[r²SCAN] cubic PbTiO3 (lead titanate) (Pm-3m), on the lattice of PbSnO3 (remark: doubtful): calculated minimum direct energy gap = 2.038 eV
[MACE-MPA-0 (machine-learned potential)] cubic Mg2Lu (Fd-3m): ΔH_f = 0.0 eV atom⁻¹
[SevenNet-0 (machine-learned potential)] monoclinic Li5In3O4 (C2/m) (remark: without LO-TO splitting): highest phonon wavenumber at q = 0 (without LO–TO splitting) = 659 cm^-1
[LDA] rhombohedral Nb3Ti4ZrN8 (R3m), at 10 GPa: average volume per atom = 10 Å^3/atom
[PBE] HgMn3Te4 (P-3m1), no spin: average volume per atom = 23 Å^3/atom
[r²SCAN] K6ZnSe4 (P63mc): electron band mass = 0.32 m_e
[PBEsol] orthorhombic Sb2TiAlO6 (Pmm2), at 7.5 GPa: density of states within about 0.2 eV of the Fermi energy = 0.229 states/eV per atom, spin polarization around the Fermi energy = 40.58 %, max. atomic spin moment m_s = 0.431 μB
[PBEsol] rhombohedral ordered Mg0.6Zn0.4O (R-3m), at 4 GPa: electron band mass = 0.31 m_e